r2SCAN+rVV10 run on Rb3SbTe4 (space group Pnma), (010) surface finished: ionization potential (IP) = 4.21 eV
r2SCAN run on Ba₄Mn₂TaSbO₁₁F (space group Cmc2₁), (0 1 0) surface finished: ionization potential (IP) = 2.78 eV
r2SCAN run on K₂TlBi₂F₁₀ (space group P4/mbm), (0 0 1) surface finished: ionization potential (IP) = 6.65 eV
r2SCAN run on CsAuI₄O₁₂ (space group P1̄), (1 0 0) surface finished: ionization potential (IP) = 7.00 eV
r2SCAN run on AlSi3C3N (space group P3m1), (11-20) surface finished: ionization potential (IP) = 5.13 eV
r2SCAN+rVV10 run on Cd₄TlBiAs₄ (space group P2/m), (2 0 1) surface finished: ionization potential (IP) = 4.36 eV
r2SCAN run on manganese(II) sulfide (space group Ibam), (0 1 1) surface finished: ionization potential (IP) = 5.42 eV
r2SCAN run on In₂Ti₂VS₆ (space group P3̄1m), (0001) surface finished: ionization potential (IP) = 4.26 eV
r2SCAN run on OsSb2O6 (space group P-1), (001) surface finished: ionization potential (IP) = 4.37 eV
r2SCAN run on Cr₃W₂O₁₅ (space group I4̄), (0 0 1) surface, spin polarisation off finished: ionization potential (IP) = 8.91 eV
r2SCAN run on aluminium phosphate (space group I4₁/amd), (1 0 1) surface finished: ionization potential (IP) = 7.36 eV
r2SCAN run on Ba3Sr6La6Al6Re4O35 (space group C2/m), (20-1) surface finished: ionization potential (IP) = 4.26 eV
r2SCAN run on LiMnAs (space group F4̄3m), (1 1 0) surface finished: ionization potential (IP) = 4.50 eV
r2SCAN+rVV10 run on K₂Sn₂Se₃ (space group P2₁3), (1 1 0) surface finished: ionization potential (IP) = 4.72 eV
r2SCAN run on isokite (CaMg(PO₄)F), (1 0 0) surface finished: ionization potential (IP) = 7.09 eV
r2SCAN run on wurtzite-derived beryllium silicon nitride, (1 2 0) surface finished: ionization potential (IP) = 5.74 eV